First-principles data

## F<sub>6</sub>IrRb (R-3m)
HSE06 results
calculated bandgap: 1.9 eV

## S<sub>2</sub>Se<sub>2</sub>SnZn<sub>3</sub> (Cmmm)
HSE06 results
ΔE<sub>f</sub>: -0.5 eV/atom

## InLi<sub>5</sub>O<sub>4</sub> (P2/m)
LDA results
remark: doubtful
m<sub>h</sub>* (harmonic average over directions): 1.753 m_e

## ordered In<sub>0.5</sub>Ga<sub>0.5</sub>Sb<sub>0.75</sub>As<sub>0.25</sub> (P3m1)
r2SCAN+D4 results
ΔE<sub>f</sub>: -0.2 eV/atom

## Be<sub>2</sub>BiP<sub>3</sub>Sn<sub>2</sub> (C2)
r2SCAN results
ΔE<sub>f</sub>: -0.1 eV/atom

## Cd7S3SeTe3 (R3m)
Stillinger-Weber (force field) results
Hill-averaged shear modulus G<sub>H</sub>: 26.47 GPa
aggregate Young's modulus Y (VRH): 67.34 GPa
c<sub>11</sub>: 83.13 GPa
c<sub>12</sub>: 30.63 GPa
c<sub>13</sub>: 30.13 GPa
c<sub>33</sub>: 95.59 GPa

## ScSiTe<sub>3</sub> (P-31m)
rVV10 results
lowest ω<sub>opt</sub>(Γ) (< 0 if imaginary): 54.12 cm^-1

## In<sub>5</sub>YZn (P4/mmm)
PET-OMAD-S (machine-learned potential) results
bulk modulus B: 56 GPa

## C<sub>3</sub>Mg<sub>2</sub>N<sub>6</sub>Zn (C2/m)
HSE06 results
remark: doubtful: it includes the strain energy of another functional's geometry
ΔE<sub>mix</sub> vs. R-3m MgCN<sub>2</sub> and R-3m ZnCN<sub>2</sub>: 0.415 meV per atom

## Al<sub>6</sub>InN<sub>7</sub> (R3m), uniaxial strain ∥ [0001]: -0.5%
r2SCAN results
static dielectric constant κ: 9

## CaY2GeO6 (R-3)
HSE06 results
ΔE<sub>f</sub>: -2.9 eV/atom

## ZrSrO$_2$S (P4mm)
RPA@r2SCAN results
ΔE<sub>f</sub>: -3.1 eV/atom